{"compound": "low-density a-InGaZnO4 model with ρ = 4.75 g·cm⁻³", "system": "O atom (bonded to 1 Ga and 2 Zn; 3.79 Å from the defect) at interstitial H (charge +1; as a hydroxyl; nearest metals Ga at 2.4 Å, Zn at 2.5 Å, Zn at 2.7 Å, Zn at 2.7 Å and Zn at 3.2 Å)", "method": "LAK on r²SCAN geometries", "remark": "such values missed their lab check; a learned potential made the glass", "nuclear quadrupole coupling constant C_Q of ¹⁷O [MHz]": 5.10}